Simulation summary

Compound; Symmetry; System; Method; Result
ZrPt7Si2; I4/mmm; (100) surface, 7.9 Å film; HSE06; N(E) within ~0.2 eV of E_F 0.251 states/eV per atom
orthorhombic Ga3 In3 P1 Sb5; Pmm2; neutral point defect Ga(Sb) (site 2 of 3), calculated in a cell of 24 atoms; HSE06; N(E) within ~0.4 eV of E_F 0.226 states/eV per atom
YRh3P; I4mm; (100) surface, 5.9 Å film; SG4; workfunction 4.1 eV
tetragonal Al4 Au3 Ge1 La2; P4̄m2; -; r2SCAN; "lattice parameter along the a axis 4.452 angstrom; lattice parameter c 10.43 angstrom"
monoclinic Ge2 S3 Te1; C2; -; HSE06; V/N 28 Å³ per atom
CrGaSe3; P-1; Ge substituting for Ga, 1 in 6; r2SCAN+rVV10; "net spin magnetic moment per cell 17 μ_B; max. atomic spin moment m_s 3.043 μ_B"
orthorhombic Ga5 Zr3; Cmcm; (100) facet, 8.8 Å thick film; HISS; calculated bandgap 0.0 eV
hexagonal Bi5 Hf1 La3; P6₃/mcm; point defect Pb(Bi) (7-fold site), 10% Pb-doped; HISS; N(E) within ~0.4 eV of E_F 0.279 states/eV per atom
tetragonal Ca2 Pd2 Sr1; P4/mbm; (100) facet, 7.9 Å thick film; WC; workfunction 1.2 eV
orthorhombic Se1 Sr3 Te2; Immm; (001) facet, 13.8 Å thick film; HSE06; calculated smallest direct gap 2.362 eV
trigonal Hg1 Sb2; P3̄m1; -; HSE03; N(E) within ~0.4 eV of E_F 0.307 states/eV per atom
H-phase Ti₂AlN; -; -; r2SCAN; V/N 13 Å³ per atom